1. AlV2C (space group #194), In(i) migration: r²SCAN magnetic moment of In (at the transition state) 0 μB, relaxation volume (at the transition state) 23.5 Å³, shortest In-Al distance (at the transition state) 2.34 Å, shortest In-V distance (at the transition state) 2.66 Å